Computed values

| Formula | Space group | Functional | Formation energy per atom [eV atom⁻¹] |
|---|---|---|---|
| La2InTe | P4/mmm | PET-OMat-S (machine-learned potential) | -1.0 |